{"formula": "cubic BeSc2S4", "sg": "Fd-3m", "xc": "HSE06", "calculated least direct gap [eV]": 1.43}
{"formula": "orthorhombic CuGaI4", "sg": "Pban", "xc": "HSE06", "calculated least direct gap [eV]": 2.27, "calculated band gap with spin-orbit coupling [eV]": 1.98}
{"formula": "monoclinic Li2GaAlO4", "sg": "P2/m", "xc": "HSE06", "calculated least direct gap [eV]": 6.94, "density [g/cm³]": 4.32, "energy above competing phases [meV/atom]": 42}
{"formula": "tetragonal Pd2ZrTe2", "sg": "I-42d", "xc": "HSE06", "calculated least direct gap [eV]": 0.88}
{"formula": "orthorhombic CdVO3Cl", "sg": "Pnma", "xc": "HSE06", "calculated least direct gap [eV]": 4.20}
{"formula": "rhombohedral NaCa2IO6", "sg": "R-3", "xc": "HSE06", "calculated least direct gap [eV]": 5.29}
{"formula": "rhombohedral RbPb2IO6", "sg": "R3", "xc": "HSE06", "calculated least direct gap [eV]": 3.44}
{"formula": "CaMg2Ga2N4", "sg": "C2/m", "xc": "r2SCAN", "calculated least direct gap [eV]": 2.09}